At the HSE06+rVV10 on r²SCAN+rVV10 geometries level, single Al atom on freestanding pristine monolayer 1T-HfS2 (remark: not checked against measurements; may not be converged) shows a barrier to pass through the sheet from where it lands of 3.57 eV.
At the optB88-vdW//rev-vdW-DF2 level, the reaction MoOCl4* + SiH3* → MoOCl3* + SiH3Cl* on Mo/Si-terminated tetragonal MoSi2(110) (remark: the same calculation in rev-vdW-DF2 missed its lab check; the barrier may be too low, as DFT didn't follow the whole path) shows an activation barrier from the separately adsorbed reactants of 0.32 eV.